Computed values

formula; symmetry; method; remark; result
NaK2N9; C2/m; DFT (PBEsol); -; "harmonic mean of the directional hole effective masses 2.360 m_e; polycrystalline shear modulus in the Voigt-Reuss-Hill approximation 5.19 GPa; aggregate Young's modulus Y (VRH) 14.33 GPa; highest Γ-point phonon frequency of the simulation cell 2146 cm^-1; energy of mixing ΔE_mix (reference states: KN3 and NaN3, both in space group R-3m) 4.665 meV per atom; Poisson's ratio (Hill) 0.380"
ScGa3O6; R-3; r²SCAN+D3(BJ); -; harmonic mean of the directional hole effective masses 1.817 m_e
H2InIBr4; P1; PBEsol+D3(BJ); doubtful; harmonic mean of the directional hole effective masses 1.080 m_e
Zn6Cd2S5Se3; P3m1; AM05; -; harmonic mean of the directional hole effective masses 0.395 m_e